[RPBE//rev-vdW-DF2] the reaction SiF3* → SiF2* + F* on Rh(100) (remark: not checked against measurements): ΔrE for separately adsorbed species = 0.81 eV
[rev-vdW-DF2] reaction of WF₆(g) with 3 H₂O(g) to give W(s), 3/2 O₂(g) and 6 HF(g) (remark: this method missed its lab check, putting depositions too far uphill): ΔE_elec of reaction = 10.03 eV, free energy of reaction, ΔGr, at 200 °C and a partial pressure of 1 bar for each gas = 7.52 eV, free energy of reaction, ΔGr, at 300 °C and a partial pressure of 1 bar for each gas = 7.04 eV, free energy of reaction, ΔGr, at 400 °C and a partial pressure of 1 bar for each gas = 6.55 eV
[r²SCAN ΔSCF on r²SCAN+rVV10 geometries] cubic (zinc-blende) ZnS(110) with a 1:1 H₂S:top-layer Zn ratio, one third of the H₂S split to SH + H, Al atom (in C2H6Al; bonded to 2 C, and to 2 S of the surface) of the adsorbed product of the step S-H* + AlMe3 → S-AlMe2* + CH4, at a coverage of 0.82/nm² (remark: not checked against measurements; the surface is metastable, as it has a lower form; the product may have lower forms): ΔBE(Al 2p3/2) vs. Al bonded to 3 C in AlMe3(g) = -1.43 eV, initial state contribution to the Al 2p3/2 XPS shift relative to Al bonded to 3 C in trimethylaluminium vapour = 0.32 eV, final-state (screening) contribution to the Al 2p3/2 core-level shift relative to Al bonded to 3 C in gaseous AlMe3 = -1.75 eV
[r²SCAN] hexagonal MoP in P6̄m2, #187, (0001) cleavage, WC-type structure, cut between atomic planes 1.59 Å apart, with P outermost on one side and Mo on the other, reconstructed in a cell of 6.47 × 6.47 Å at 60° (remark: not checked against measurements): relaxed cleavage energy (sum over both faces, most stable structure found in r2SCAN) = 4.95 J/m^2